Within r2SCAN+rVV10, ScIrS3 (P-1) is found to have a volumetric mass density of 5.79 g cm⁻³, an energy relative to the most stable decomposition products of 46 meV/atom and a cohesive energy E$_c$ of 5.53 eV per atom.
MnFe3O2(PO4)2 (C2) was studied in r2SCAN+U, where its volumetric mass density equals 4.06 g cm⁻³ and its energy relative to the most stable decomposition products equals 23 meV/atom.
ScRu$_3$Au (Pbcm, orthorhombic) was studied in DFT-r2SCAN, where its volumetric mass density equals 11.61 g cm⁻³, its energy relative to the most stable decomposition products equals 80 meV/atom, its cohesive energy E$_c$ equals 5.58 eV per atom and its N(E$_F$) equals 0.62 per eV per atom.
Within DFT-r2SCAN, hexagonal BiPO$_4$ (P3$_1$21, trigonal) is found to have a volumetric mass density of 5.51 g cm⁻³, an energy relative to the most stable decomposition products of 10 meV/atom and a cohesive energy E$_c$ of 4.92 eV per atom. Experiment gives BiPO4 (P3121) a density of 5.534 g/cm³ (ximengite, X-ray).
AgCrVO$_4$ (P2$_1$/m, monoclinic) was studied in r2SCAN+U, where its volumetric mass density equals 5.87 g cm⁻³, its energy relative to the most stable decomposition products equals 60 meV/atom and its N(E$_F$) equals 0.06 per eV per atom.
Ca$_2$RhSi (Amm2, orthorhombic) was studied in DFT-r2SCAN, where its volumetric mass density equals 3.63 g cm⁻³, its energy relative to the most stable decomposition products equals 78 meV/atom, its cohesive energy E$_c$ equals 4.20 eV per atom and its N(E$_F$) equals 0.47 per eV per atom.
Within r2SCAN+rVV10, Ag$_2$InSbO$_6$ (P2/m, monoclinic) is found to have a volumetric mass density of 7.06 g cm⁻³, an energy relative to the most stable decomposition products of 60 meV/atom and a cohesive energy E$_c$ of 3.98 eV per atom.
Within r2SCAN+U, MnFe$_2$IrO$_6$ (R3, rhombohedral) is found to have a volumetric mass density of 7.17 g cm⁻³, an energy relative to the most stable decomposition products of 81 meV/atom and a N(E$_F$) of 0.20 per eV per atom.
Within DFT-r2SCAN, Zr$_2$Mn$_3$Bi (P6$_3$/mmc, hexagonal) is found to have a volumetric mass density of 8.11 g cm⁻³, an energy relative to the most stable decomposition products of 86 meV/atom, a cohesive energy E$_c$ of 4.05 eV per atom and a N(E$_F$) of 0.52 per eV per atom.
PdTiS$_2$ (P$\bar{1}$, triclinic) was studied in r2SCAN+rVV10, where its volumetric mass density equals 5.23 g cm⁻³, its energy relative to the most stable decomposition products equals 52 meV/atom, its cohesive energy E$_c$ equals 5.00 eV per atom and its N(E$_F$) equals 0.46 per eV per atom.
Gd$_3$O$_4$ (C2/m, monoclinic) was studied in DFT-r2SCAN, where its volumetric mass density equals 8.17 g cm⁻³, its energy relative to the most stable decomposition products equals 40 meV/atom, its cohesive energy E$_c$ equals 6.85 eV per atom and its N(E$_F$) equals 0.04 per eV per atom.
Cu$_2$MnTiO$_6$ (P2/m, monoclinic) was studied in r2SCAN+U, where its volumetric mass density equals 5.30 g cm⁻³ and its energy relative to the most stable decomposition products equals 46 meV/atom.
Sr$_2$YAlO$_5$ (P4/mmm, tetragonal) was studied in DFT-r2SCAN, where its volumetric mass density equals 5.20 g cm⁻³, its energy relative to the most stable decomposition products equals 78 meV/atom and its cohesive energy E$_c$ equals 6.14 eV per atom.
CsMn$_2$SbBr$_2$ (Cm, monoclinic) was studied in DFT-r2SCAN, where its volumetric mass density equals 4.56 g cm⁻³, its energy relative to the most stable decomposition products equals 79 meV/atom, its cohesive energy E$_c$ equals 3.08 eV per atom and its N(E$_F$) equals 0.13 per eV per atom.
Within r2SCAN+rVV10, Ho$_2$CrO$_2$S$_4$ (Immm, orthorhombic) is found to have a volumetric mass density of 5.22 g cm⁻³ and an energy relative to the most stable decomposition products of 273 meV/atom.
Within DFT-r2SCAN, NiPd$_{13}$Cu$_{18}$ (Fm$\bar{3}$m, cubic) is found to have a volumetric mass density of 10.39 g cm⁻³, an energy relative to the most stable decomposition products of 22 meV/atom, a cohesive energy E$_c$ of 4.10 eV per atom and a N(E$_F$) of 0.34 per eV per atom.
Within DFT-r2SCAN, NbGa$_3$B$_2$ (P$\bar{1}$, triclinic) (NSP calculation) is found to have a volumetric mass density of 6.25 g cm⁻³, a cohesive energy E$_c$ of 4.90 eV per atom and a N(E$_F$) of 0.231 per eV per atom.
Ba$_2$As (I4/mmm, tetragonal) was studied in r2SCAN+rVV10, where its volumetric mass density equals 4.84 g cm⁻³, its energy relative to the most stable decomposition products equals 31 meV/atom, its cohesive energy E$_c$ equals 3.62 eV per atom and its N(E$_F$) equals 0.23 per eV per atom.
Within DFT-r2SCAN, Ca2CoFe2N3 (C2/m) is found to have a volumetric mass density of 4.11 g cm⁻³, an energy relative to the most stable decomposition products of 99 meV/atom and a cohesive energy E$_c$ of 4.64 eV per atom.
marcasite-type NiSe$_2$ was studied in DFT-r2SCAN, where its volumetric mass density equals 6.43 g cm⁻³, its energy relative to the most stable decomposition products equals -32 meV/atom and its cohesive energy E$_c$ equals 3.56 eV per atom. Measurements on it find a density of 6.73 g/cm³ (marcasite, from X-ray cell).
MnPt$_4$Ag (P4/mmm, tetragonal) was studied in DFT-r2SCAN, where its volumetric mass density equals 16.99 g cm⁻³, its cohesive energy E$_c$ equals 5.13 eV per atom and its N(E$_F$) equals 0.79 per eV per atom.
Within r2SCAN+rVV10, La2Zn3P4 (Pmc21) is found to have a volumetric mass density of 5.41 g cm⁻³, an energy relative to the most stable decomposition products of 18 meV/atom, a cohesive energy E$_c$ of 4.05 eV per atom and a N(E$_F$) of 0.02 per eV per atom.
PdNbO$_4$ (Pc, monoclinic) was studied in DFT-r2SCAN, where its volumetric mass density equals 6.34 g cm⁻³, its energy relative to the most stable decomposition products equals 45 meV/atom, its cohesive energy E$_c$ equals 5.50 eV per atom and its N(E$_F$) equals 0.23 per eV per atom.
Ba3YInSb4 (Pnma) was studied in DFT-r2SCAN, where its volumetric mass density equals 5.36 g cm⁻³, its energy relative to the most stable decomposition products equals 91 meV/atom and its cohesive energy E$_c$ equals 3.63 eV per atom.
Mo3O5 (Pnnm) (no spin) was studied in DFT-r2SCAN, where its volumetric mass density equals 6.12 g cm⁻³ and its cohesive energy E$_c$ equals 5.76 eV per atom.
Within DFT-r2SCAN, Li$_2$Hf$_2$NbN$_5$ (P$\bar{1}$, triclinic) (NSP calculation) is found to have a volumetric mass density of 8.09 g cm⁻³ and a cohesive energy E$_c$ of 6.15 eV per atom.
Within DFT-r2SCAN, Y$_3$CuO$_5$ (P2$_1$/m, monoclinic) is found to have a volumetric mass density of 4.99 g cm⁻³, an energy relative to the most stable decomposition products of 89 meV/atom and a cohesive energy E$_c$ of 6.61 eV per atom.
Ti$_4$B$_2$N (C2/m, monoclinic) was studied in DFT-r2SCAN, where its volumetric mass density equals 4.74 g cm⁻³, its energy relative to the most stable decomposition products equals 13 meV/atom, its cohesive energy E$_c$ equals 6.25 eV per atom and its N(E$_F$) equals 0.55 per eV per atom.
Mg$_3$W$_5$Ag$_2$ (P4/nmm, tetragonal) was studied in DFT-r2SCAN, where its volumetric mass density equals 11.56 g cm⁻³, its energy relative to the most stable decomposition products equals 50 meV/atom, its cohesive energy E$_c$ equals 5.11 eV per atom and its N(E$_F$) equals 0.35 per eV per atom.
La$_2$MgNiO$_5$ (P2$_1$/m, monoclinic) was studied in r2SCAN+U, where its volumetric mass density equals 6.03 g cm⁻³ and its energy relative to the most stable decomposition products equals 45 meV/atom.
Within r2SCAN+rVV10, CsHgBr$_3$ (R$\bar{3}$c, rhombohedral) is found to have a volumetric mass density of 5.57 g cm⁻³, an energy relative to the most stable decomposition products of 15 meV/atom, a cohesive energy E$_c$ of 2.36 eV per atom and a N(E$_F$) of 0.14 per eV per atom.
InZr3F13 (R-3m) was studied in r2SCAN+rVV10, where its volumetric mass density equals 4.27 g cm⁻³ and its cohesive energy E$_c$ equals 5.67 eV per atom.